First-principles data

At the r2SCAN meta-GGA level, monoclinic AgAu<sub>2</sub>Zn<sub>6</sub> (C2/m) shows a ⟨V<sub>Bader</sub>⟩(Ag) of 19.5 Å^3, a ⟨V<sub>Bader</sub>⟩(Au) of 21.9 Å^3 and a ⟨V<sub>Bader</sub>⟩(Zn) of 14.2 Å^3.

At the r2SCAN meta-GGA level, monoclinic N<sub>2</sub>SY<sub>4</sub> (C2/m) shows an occupation n_4d per Y atom of 1.8, a band center ε_4d − E<sub>F</sub> of occupied Y states of -2.53 eV, an occupation n_2p per N atom of 4.1, a band center ε_2p − E<sub>F</sub> of occupied N states of -3.65 eV, an occupation n_3p per S atom of 4.6 and a band center ε_3p − E<sub>F</sub> of occupied S states of -4.80 eV.

At the r²SCAN+rVV10 level, monoclinic NaTe<sub>2</sub>Tl<sub>3</sub> (C2/m) shows an electric field gradient (EFG) V<sub>zz</sub> at sodium nuclei of -0.34 ×10²¹ V/m², an electric field gradient asymmetry η at the sodium nucleus of 0.71, a magnitude of the Na quadrupole coupling constant of 0.866 MHz and a highest ν<sub>NQR</sub>(Na) of 0.467 MHz.

According to r²SCAN+U, monoclinic F<sub>6</sub>NaW (C2/m) has an average partial charge on sodium by Bader partitioning of 0.92 e, an average partial charge on tungsten by Bader partitioning of 3.21 e and an average partial charge on fluorine by Bader partitioning of -0.69 e.

According to r2SCAN meta-GGA, orthorhombic AlNb<sub>5</sub>Ta<sub>6</sub> (Immm) has a plasma energy ħω_p of 3.17 eV, a root-mean-square Fermi velocity of 2.47 ×10⁵ m/s, a λ × ρ<sub>0</sub> of 13.5 ×10⁻¹⁶ Ω m², a smallest principal plasma frequency of 2.66 eV, a largest principal value of ω<sub>p</sub> of 3.52 eV and a product of resistivity and electron mean free path along the most favourable axis of 11.7 ×10⁻¹⁶ Ω m².

At the r²SCAN+U level, monoclinic NiO<sub>8</sub>RbRu<sub>2</sub> (C2/m) shows an E<sub>f</sub> of -1.2 eV atom⁻¹.

At the r²SCAN+U level, YVW2O8 (P2/c) shows a nearest-neighbour W–O distance of 1.85 Å, a nearest-neighbour V–O distance of 1.94 Å and a nearest-neighbour Y–O distance of 2.16 Å.

At the r2SCAN meta-GGA level, orthorhombic Au<sub>3</sub>PdY<sub>4</sub> (Pmm2) shows an E<sub>f</sub> of -1.0 eV atom⁻¹.

According to r2SCAN meta-GGA, monoclinic Au<sub>4</sub>Ba<sub>3</sub>Zn<sub>7</sub> (C2/m) has an imaginary part of the interband dielectric function at 0.5 eV of 87, an imaginary part of the interband dielectric function at 0.75 eV of 57, an imaginary part of the interband dielectric function at 1 eV of 38, an imaginary part of the interband dielectric function at 1.25 eV of 28, an imaginary part of the interband dielectric function at 1.5 eV of 22 and an imaginary part of the interband dielectric function at 2 eV of 16.

At the r²SCAN shifted to the HSE06 gap level, orthorhombic BaFHSe (Amm2) shows a direct-transition absorption onset at α = 1 × 10⁴ cm⁻¹ of 3.82 eV, a calculated excess of the optical onset over the energy gap of 0.04 eV, a direct-transition absorption onset at α = 10 × 10⁴ cm⁻¹ of 5.02 eV, a direct optical absorption coefficient α at λ = 589 nm of 0.00 per μm and a maximum theoretical PV efficiency for a 0.5-micrometer-thick absorber (direct absorption only) of 0.2 %.

According to r²SCAN+U+rVV10, trigonal F<sub>6</sub>InSbV (P3) has a μ_0M_s of 0.24 T.

According to HSE06 hybrid DFT, Al(SeO3)2·2H2O (P21/c) has a calculated energy band gap of 0.0 eV.